Simulation summary

DFT (r2SCAN) run on tetragonal W2FePt (P4/mmm) finished: bulk modulus B = 271 GPa